| crystal | space group | case | theory | remark | result |
|---|---|---|---|---|---|
| MgVO3 | Cmcm, no. 63 | Co-on-Mg substitution, substitution level 1/6 | PBEsol | doubtful: the moment doesn't fit the electron count, so bands are partly filled on this k-mesh | net spin moment of the cell 8.281 μB; largest spin moment on one atom 2.195 μB |
| LaFe2Ga9 | P6/mmm, no. 191 | neutral Ga self-interstitial, supercell of 24 atoms | TASK | - | density of states within about 0.4 eV of the Fermi level 0.255 states/eV per atom |